cubic Sc2O3 (Ia-3), interstitial P by HSE06 (remark: a lower state may be missing; an unsure finite-size correction; the host's gap may be too narrow; this method missed its lab check) -> transition level above valence band (+5/+3) 2.52 eV, transition level below conduction band (+5/+3) 3.19 eV
Sb_Mo defect in a free-standing 2H-MoS₂ monolayer by rev-vdW-DF2 (remark: such values missed their lab check) -> transition level above valence band (+1/0) -0.02 eV, transition level below conduction band (+1/0) 1.75 eV, transition level relative to the vacuum level (+1/0) -6.18 eV, transition level above valence band (0/-1) 0.83 eV, transition level below conduction band (0/-1) 0.90 eV, transition level relative to the vacuum level (0/-1) -5.33 eV
monoclinic As2Se3 (P21/c), interstitial Ti by DD-RSH-CAM (remark: a lower state may be missing; less sure for a partly filled d or f shell; a charge may not be stable; this method missed its lab check) -> transition level above valence band (0/-1) 1.60 eV, transition level below conduction band (0/-1) 0.59 eV, transition level above valence band (-1/-2) 1.81 eV, transition level below conduction band (-1/-2) 0.38 eV
Nb_W defect in a free-standing 2H-WS₂ monolayer by HSE06 (remark: such values missed their lab check) -> transition level above valence band (0/-1) 0.61 eV, transition level below conduction band (0/-1) 1.75 eV, transition level relative to the vacuum level (0/-1) -5.50 eV
Si_Mo defect in a free-standing 2H-MoTe₂ monolayer by rev-vdW-DF2 (remark: such values missed their lab check) -> transition level above valence band (0/-1) 0.64 eV, transition level below conduction band (0/-1) 0.47 eV, transition level relative to the vacuum level (0/-1) -4.44 eV, transition level above valence band (-1/-2) 1.27 eV, transition level below conduction band (-1/-2) -0.16 eV, transition level relative to the vacuum level (-1/-2) -3.81 eV
hexagonal germanium(IV) oxide, defect pair of a F substitutional on O and a Ge vacancy defect, in its lowest form at each charge by r2SCAN (remark: its two charges lie on unlike sites or axes; not checked against measurements) -> transition level above valence band (0/-1) 2.02 eV, pressure coefficient of the transition level's height above the valence band (0/-1) -16 meV/GPa, pressure coefficient of the transition level's depth below the conduction band (0/-1) 57 meV/GPa
substitutional nitrogen impurity (N_O) in low-density (5.24 g cm⁻³) amorphous InGaZnO₄, at an O site originally bonded to Ga at 1.84 Å, Ga at 1.84 Å, Zn at 2.04 Å by r2SCAN (remark: a learned potential made the glass; not checked against measurements, and a related check on crystals missed; one site in one model) -> transition level above valence band (+1/-1) 0.80 eV
C-type yttrium sesquioxide, Cl substitutional on O by DD-RSH-CAM (remark: a lower state may be missing; the host's gap may be too wide; this method missed its lab check) -> transition level above valence band (+1/0) 5.91 eV, transition level below conduction band (+1/0) 1.17 eV
CuAu-ordered GaAlAs2 (P-4m2), Ir on Al's site, an ordered alloy by DD-RSH-CAM (remark: spin-orbit coupling matters here, and is left out; less sure for a partly filled d or f shell; a lower state may be missing) -> transition level above valence band (+2/+1) 0.30 eV, transition level below conduction band (+2/+1) 1.73 eV, transition level above valence band (+1/0) 0.69 eV, transition level below conduction band (+1/0) 1.35 eV, transition level above valence band (0/-1) 1.03 eV, transition level below conduction band (0/-1) 1.01 eV
interstitial O in a non-crystalline In-Ga-Zn mixed oxide (In:Ga:Zn = 1:3:6 by moles of metal), at a site where it rests at charge 0 as a peroxide ion, with O bonded to Zn at 2.04 Å, In at 2.27 Å, Zn at 2.34 Å, and O bonded to Zn at 1.99 Å, Zn at 2.12 Å by HSE06 (remark: a learned potential made the glass; not checked against measurements, and a related check on crystals missed; one site in one model) -> transition level above valence band (0/-2) 1.46 eV
Ge_Se in free-standing puckered monolayer GeSe by rev-vdW-DF2 (remark: an unsure charge correction; its spin or shape changed in this method; such values missed their lab check) -> transition level above valence band (-1/-2) 1.15 eV, transition level below conduction band (-1/-2) 0.03 eV, transition level relative to the vacuum level (-1/-2) -3.56 eV
adsorbed Ti atom (Ti_ad) on free-standing monolayer 1T-HfS₂ by rev-vdW-DF2 (remark: depends on the cell's size; such values missed their lab check) -> transition level above valence band (0/-1) 1.17 eV, transition level below conduction band (0/-1) 0.05 eV, transition level relative to the vacuum level (0/-1) -5.35 eV
ferroelectric orthorhombic hafnium(IV) oxide, Bi substitutional on Hf by r2SCAN with HSE06 band edges (remark: spin-orbit coupling matters here, and is left out; the host's gap may be too narrow; this method missed its lab check) -> transition level above valence band (+1/-1) 1.92 eV, transition level below conduction band (+1/-1) 4.16 eV
zinc-blende GeSi (F-43m), As on Si's site by DD-RSH-CAM (remark: a less sure level; may be too deep; this method missed its lab check) -> transition level above valence band (+1/0) 1.00 eV, transition level below conduction band (+1/0) 0.01 eV
disilicon dinitride oxide (Cmc2₁, orthorhombic), W interstitial defect by G0W0@r2SCAN + r2SCAN relaxation energies (remark: a lower state may be missing; spin-orbit coupling matters here, and is left out; less sure for a partly filled d or f shell; an unsure finite-size correction; the host's gap may be too narrow; not converged with the cell's size; not checked against measurements) -> transition level above valence band (-2/-3) 6.21 eV
ferroelectric LiNbO3 (R3c), Si on O's site by HSE06 (remark: a charge may not be stable; the host's gap is unsure) -> transition level above valence band (-1/-2) 4.99 eV, transition level below conduction band (-1/-2) 0.24 eV
Se on Zr's site in free-standing monolayer 1T-ZrSe2 by r2SCAN+rVV10 (remark: such values missed their lab check) -> transition level above valence band (+2/0) -0.58 eV, transition level below conduction band (+2/0) 1.43 eV, transition level relative to the vacuum level (+2/0) -6.57 eV, transition level above valence band (0/-2) 1.08 eV, transition level below conduction band (0/-2) -0.24 eV, transition level relative to the vacuum level (0/-2) -4.90 eV
interstitial Pb in organosilicate glass (SiCOH) with a CH3/Si ratio of 2/3, mean over cells' lowest sites by r2SCAN (remark: not checked against measurements; the glass is a bond-switching model) -> transition level above valence band (+2/+1) 1.98 eV, transition level above valence band (+1/0) 3.42 eV
Pt adatom on free-standing monolayer 2H-MoSe₂ by r2SCAN+rVV10 with spin–orbit coupling (remark: such values missed their lab check) -> transition level above valence band (+1/0) -0.29 eV, transition level below conduction band (+1/0) 1.75 eV, transition level relative to the vacuum level (+1/0) -5.77 eV, transition level above valence band (0/-1) 1.70 eV, transition level below conduction band (0/-1) -0.23 eV, transition level relative to the vacuum level (0/-1) -3.78 eV
Sb on Sn's site beside a vacancy of S in free-standing monolayer 1T-SnS2 by r2SCAN+rVV10 with spin–orbit coupling (remark: such values missed their lab check) -> transition level above valence band (+2/+1) -0.35 eV, transition level below conduction band (+2/+1) 2.31 eV, transition level relative to the vacuum level (+2/+1) -7.47 eV, transition level above valence band (+1/0) 1.45 eV, transition level below conduction band (+1/0) 0.51 eV, transition level relative to the vacuum level (+1/0) -5.66 eV
B-ditantalum pentoxide, W substitutional on Ta by DD-RSH-CAM (remark: spin-orbit coupling matters here, and is left out; less sure for a partly filled d or f shell; a charge may not be stable) -> transition level above valence band (-2/-3) 5.36 eV, transition level below conduction band (-2/-3) 0.29 eV
rutile tin(IV) oxide (P4₂/mnm, tetragonal), Mn interstitial defect by DD-RSH-CAM (remark: a lower state may be missing; less sure for a partly filled d or f shell; the host's gap may be too wide; this method missed its lab check) -> transition level above valence band (+3/+2) 2.56 eV, transition level below conduction band (+3/+2) 1.58 eV
an adatom of Mo on free-standing monolayer h-BN by r2SCAN+rVV10 (remark: such values missed their lab check) -> transition level above valence band (+1/0) 0.98 eV, transition level relative to the vacuum level (+1/0) -5.06 eV
extra W atom at an interstitial site inside free-standing Janus monolayer WSSe in the 2H phase by HSE06 (remark: the same atoms are lower as another defect; such values missed their lab check) -> transition level above valence band (+1/0) 0.13 eV, transition level below conduction band (+1/0) 2.11 eV, transition level relative to the vacuum level (+1/0) -5.69 eV
w-aluminium nitride, Bi substitutional on Al by G0W0@r2SCAN + r2SCAN relaxation energies (remark: spin-orbit coupling matters here, and is left out; a charge may not be stable; the host's gap may be too narrow; not converged with the cell's size; not checked against measurements) -> transition level above valence band (0/-1) 5.22 eV, transition level above valence band (-1/-2) 5.37 eV
wurtzite BeO (P63mc), Sb on Be's site by DD-RSH-CAM (remark: a charge may not be stable; the host's gap may be too wide) -> transition level above valence band (-2/-3) 8.90 eV, transition level below conduction band (-2/-3) 2.77 eV
interstitial Sn in amorphous AlN, mean over cells' lowest sites by DD-PBE0 on r2SCAN geometries (remark: not checked against measurements; a learned potential made the glass) -> transition level above valence band (+2/+1) 1.94 eV, transition level above valence band (+1/0) 2.22 eV
C (Fd-3m), interstitial W by HSE06 (remark: a lower state may be missing; not converged with the cell's size; spin-orbit coupling matters here, and is left out; less sure for a partly filled d or f shell; the host's gap may be too narrow; this method missed its lab check) -> transition level above valence band (+1/0) 0.88 eV, transition level below conduction band (+1/0) 4.42 eV, transition level above valence band (0/-1) 4.68 eV, transition level below conduction band (0/-1) 0.62 eV
YAl₃N₄ (Cm, monoclinic), Ti substitutional on Al, an ordered alloy, on the 2a site with 4 N neighbours at a mean 1.95 Å by HSE06 (remark: less sure for a partly filled d or f shell; the host's gap may be too narrow; this method missed its lab check) -> transition level above valence band (+1/0) 2.96 eV, transition level below conduction band (+1/0) 0.78 eV
free-standing GaTe monolayer with C at the Te site by HSE06 (remark: the defect holds the carrier little better than the perfect sheet does; such values missed their lab check) -> transition level above valence band (+1/0) -0.14 eV, transition level below conduction band (+1/0) 2.32 eV, transition level relative to the vacuum level (+1/0) -5.87 eV
zinc-blende indium monophosphide, As interstitial defect by G0W0@r2SCAN + r2SCAN+rVV10 relaxation energies (remark: a lower state may be missing; the guest may have taken a host atom's site; not converged with the cell's size; not checked against measurements) -> transition level above valence band (+1/0) 0.87 eV
beta-trisilicon tetranitride, Pt substitutional on Si, net spin 1 μB at charge +1 and 0 μB at charge 0 by DD-r2SCAN -> transition level above valence band (+1/0) 1.34 eV, transition level below conduction band (+1/0) 5.61 eV